{"compound": "interstitial H in a non-crystalline In-W-Zn mixed oxide (In:W:Zn = 3:1:2 by moles of metal)", "system": "mean value over the sites", "method": "r2SCAN + transition-state theory", "remark": "a learned potential made the glass; not checked against measurements; in r2SCAN it would probably ionise first at some sites", "log10(rate/s⁻¹) at T = 100 °C, metal-bound H hopping to another metal by the lowest-barrier path, charge -1": 1.1, "log10(rate/s⁻¹) at T = 250 °C, metal-bound H hopping to another metal by the lowest-barrier path, charge -1": 4.5, "log10(rate/s⁻¹) at T = 400 °C, metal-bound H hopping to another metal by the lowest-barrier path, charge -1": 6.4}
{"compound": "interstitial F in a non-crystalline In-Ga-Zn mixed oxide (In:Ga:Zn = 4:1:1 by moles of metal)", "system": "mean value over the sites", "method": "DD-PBE0 + transition-state theory with r2SCAN prefactors", "remark": "a learned potential made the glass; not checked against measurements; a lower hop is often missed; one hop doesn't show how mobile it is", "log10 of the F jump frequency per second via the lowest-barrier path, q = -1, at 100 °C": -0.4, "log10 of the F jump frequency per second via the lowest-barrier path, q = -1, at 250 °C": 3.4, "log10 of the F jump frequency per second via the lowest-barrier path, q = -1, at 400 °C": 5.5}
{"compound": "interstitial H in amorphous Ga-Sn oxide (Ga:Sn = 1:1)", "system": "mean over sites", "method": "HISS + transition-state theory with r2SCAN prefactors", "remark": "a learned potential made the glass; not checked against measurements; in r2SCAN it would probably ionise first at some sites", "log10(rate/s⁻¹) at T = 100 °C, metal-bound H hopping to another metal by the lowest-barrier path, charge -1": -4.8, "log10(rate/s⁻¹) at T = 250 °C, metal-bound H hopping to another metal by the lowest-barrier path, charge -1": 0.2, "log10(rate/s⁻¹) at T = 400 °C, metal-bound H hopping to another metal by the lowest-barrier path, charge -1": 3.0}
{"compound": "interstitial Cl in a non-crystalline In-Ga-Zn mixed oxide (In:Ga:Zn = 2:1:1 by moles of metal)", "system": "mean value over the sites", "method": "r2SCAN + transition-state theory", "remark": "a learned potential made the glass; not checked against measurements; a lower hop is often missed; one hop doesn't show how mobile it is", "log10 of the Cl jump frequency per second via the lowest-barrier path, q = -1, at 100 °C": -8.0, "log10 of the Cl jump frequency per second via the lowest-barrier path, q = -1, at 250 °C": -1.9, "log10 of the Cl jump frequency per second via the lowest-barrier path, q = -1, at 400 °C": 1.6}